{"formula": "OH-terminated α-cristobalite SiO2(101) with 4.9 OH nm⁻² as single silanols", "case": "reaction O-H* + WCl6 → O-WCl5* + HCl (first ligand exchange), calculated in a cell of 1.63 square nanometers", "xc": "transition-state theory on HSE06-D3(BJ)//r2SCAN+rVV10", "remark": "r2SCAN+rVV10 missed its lab check on barriers; a lower path may exist", "log_10 r for barrier crossing from the gas phase (r in s⁻¹ per unoccupied site, p = 1 Torr, T = 100 °C)": -2.3, "log_10 r for barrier crossing from the gas phase (r in s⁻¹ per unoccupied site, p = 1 Torr, T = 200 °C)": -1.8, "log_10 r for barrier crossing from the gas phase (r in s⁻¹ per unoccupied site, p = 1 Torr, T = 300 °C)": -1.4, "log_10 r for barrier crossing from the gas phase (r in s⁻¹ per unoccupied site, p = 1 Torr, T = 400 °C)": -1.1, "log10 of the rate constant (s⁻¹) for reaction from the adsorbed state at 100 °C": 1.2, "log10 of the rate constant (s⁻¹) for reaction from the adsorbed state at 200 °C": 3.4}
{"formula": "(2×1) phase of H-covered Ge(001)", "case": "reaction GeCl2(g) + H* → GeHCl2* (insertion in a surface bond) at a surface Ge atom, cell cross-section 2.56 nm² parallel to the surface", "xc": "transition-state theory on ωB97M-V//r2SCAN+rVV10", "remark": "not checked against measurements", "lg(r/s⁻¹) per free surface site, gas → TS, 1 Torr, 300 °C": -5.7, "lg(r/s⁻¹) per free surface site, gas → TS, 1 Torr, 400 °C": -4.6, "lg(r/s⁻¹) per free surface site, gas → TS, 1 Torr, 500 °C": -3.8, "log10 of the rate constant in s⁻¹ from the adsorbed state at 300 °C": 0.4, "log10 of the rate constant in s⁻¹ from the adsorbed state at 400 °C": 2.3, "log10 of the rate constant in s⁻¹ from the adsorbed state at 500 °C": 3.6}